Simulation summary

When orthorhombic Hf₃CP (Cmcm, #63) is calculated with HSE06 hybrid DFT, the density of states within about 0.4 eV of the Fermi energy is 0.289 states/eV per atom.
When the (100) surface of MnGaB (Cmmm) (8.4 Å film) is calculated with HISS (remark: doubtful: it includes the strain energy of another functional's geometry), the γ_surf is -0.1 J/m2.
When triclinic Sc₂ZnVO₆ (P1, #1) is calculated with r²SCAN-L (remark: doubtful), the computed maximum gap around the Fermi energy is 1.804 eV.
When monoclinic TiVS₃ (P2₁/m, #11) is calculated with DFT (PBEsol), the E_f is -1.3 eV atom⁻¹.
We ran mBEEF on a neutral Hg-on-Cd antisite (site 1 of 4) in monoclinic MgCd₄HgS₆ (Cm, #8) (36-atom cell, μ_i = μ_i(pure element)) (remark: doubtful: it includes the strain energy of another functional's geometry) and found that its energy of formation is 1.2 eV.
We ran HSE06 hybrid DFT on a film, in (100) orientation, of Co₂PtNi₃Al₆ (~12 Å thick ({102} of the parent tetragonal lattice), outermost Co replaced by Ir) and found that its net spin moment is 0.1 μB per atom.
When Se substituting for O in La2Sc4Ge3O2 (I4/mmm) (1 in 6) is calculated with r2SCAN meta-GGA, the substitution energy is 4.9 eV.
When monoclinic Cd₄ZnHgS₄Se₂ (Cm, #8) is calculated with DFT (PBEsol), the E_f is -0.5 eV atom⁻¹.